First-principles data

Formula; Space group; System; Functional; Remark; Carbon-13 contact hyperfine coupling [MHz]; ¹³C anisotropic hyperfine parameter b (A∥ = a + 2b) [MHz]
C; Fd-3m; Ge on C's site next to a vacancy of C, charge -1, spin 1/2, about C2h symmetry, nucleus: C with 3 C at 1.50 to 1.53 Å and 1 Ge at 2.02 Å, with the most spin, mean of 4 alike; r2SCAN on HSE06 geometries; in a test radical the isotropic part was over 25% off the all-electron value; 83.6; 21.5
4H-silicon carbide; P6_3mc, no. 186; vanadium dopant on a Si site paired with a C vacancy, 4H polytype, charge +1, spin 1, on the hexagonal site of C and the hexagonal site of Si, about C3v symmetry, nucleus: C with 4 Si at 1.88 to 1.89 Å, 3.83 Å from the atom with the most spin, mean of 3 alike; r2SCAN on HSE06 geometries; in a test radical the isotropic part was over 25% off the all-electron value; 0.93; 0.33